Within DLPNO-CCSD(T)/CBS//B3LYP-D4 plus ωB97M-V/SMD solvation, the splitting of the silicon–hydrogen bond of Si(SiH3)3–H (a cluster mimicking silicon) by NH3 dissolved in water (3 additional explicit water molecules, 1 M etchant, direct pathway without adduct formation) (remark: this method missed its lab check; the change with temperature is unreliable) is found to have a log10 of the Eyring rate per bond in s⁻¹ (80 °C, 1 mol/L of etchant) of -14.6.
Within r2SCAN + dilute-defect thermodynamics, Si3Ti5 (P6_3/mcm, no. 193) (0.2 at% Si above stoichiometry) (remark: this method missed its lab check on diffusion in compounds) is found to have an effective activation energy at 300 °C of diffusion by the Si vacancy, formation plus migration (along c) of 6.07 eV and an effective activation energy at 300 °C of diffusion by the Ti vacancy, formation plus migration (along c) of 3.40 eV.
the Rb + Sb system (two neutral atoms in free space) (lowest-energy state found, zero impact parameter, as a function of c.m. collision energy) was studied in scalar-relativistic MP2 (remark: not checked against measurements), where its distance of closest approach (at 1000 eV) equals 0.692 Å and its distance of closest approach (at 3000 eV) equals 0.4853 Å.
Within HSE06 on r2SCAN geometries, an O vacancy (charge +1; the missing O was bonded to 3 Ga; nearest metals Ga at 1.7 Å, Ga at 1.8 Å, Ga at 1.9 Å, Zn at 3.5 Å and Zn at 3.5 Å) in amorphous In-Ga-Zn oxide (In:Ga:Zn = 1:3:2) (remark: not checked against measurements; a learned potential made the glass; this form is never the stable one in HSE06) is found to have a standard deviation of the whole ESR pattern from In, Ga and H hyperfine splittings of 48.1 mT, a standard deviation of the whole ESR pattern from In, Ga and H hyperfine splittings (without the nucleus that adds most) of 24.4 mT and a participation ratio of the spin (as a share of a cell of about 170 atoms) of 0.045.